Calculated properties

Calculations on C6Cl4S4 [P21/c] with vdW-DF-cx yield a directional harmonic mean hole mass ⟨1/m_h*⟩⁻¹ of 3.170 m₀.

With PBEsol, we obtain for AlGaIn₅P₇ [R3m] (biaxially strained by -2.4% in the (0001) plane) a directional harmonic mean hole mass ⟨1/m_h*⟩⁻¹ of 0.202 m₀, a strain energy of 13.32 meV per atom and a direction-averaged in-plane stress σ_ip (positive for tension) of -3.792 GPa.

Calculations on C2H6Cd [P21/c] (at 2 GPa) with rVV10 (remark: doubtful) yield a directional harmonic mean hole mass ⟨1/m_h*⟩⁻¹ of 1.696 m₀.

Calculations on CuC₂N₃ (copper(I) dicyanamide) [Pnma] with r²SCAN (remark: doubtful) yield a directional harmonic mean hole mass ⟨1/m_h*⟩⁻¹ of 2.497 m₀.

Calculations on HfTeSe₄ [C2/m] with mTASK yield a directional harmonic mean hole mass ⟨1/m_h*⟩⁻¹ of 0.228 m₀.

With PBEsol, we obtain for Y₂Mg₂O₅ [P6₃/mmc] (remark: doubtful) a directional harmonic mean hole mass ⟨1/m_h*⟩⁻¹ of 1.468 m₀.

With r²SCAN, we obtain for tetragonal strontium molybdate a directional harmonic mean hole mass ⟨1/m_h*⟩⁻¹ of 2.477 m₀.

With GLLB-SC, we obtain for InS (indium monosulfide) [Pnnm] (+3% strain along the [100] axis, no transverse cell relaxation) (remark: doubtful) a directional harmonic mean hole mass ⟨1/m_h*⟩⁻¹ of 0.784 m₀.